Nb4CN2 in I4/mmm | DFT (PBEsol) | formation enthalpy -0.99 eV/atom
In3 N1 P2 in P3m1 | SevenNet-0 (machine-learned potential) | formation enthalpy 0.03 eV/atom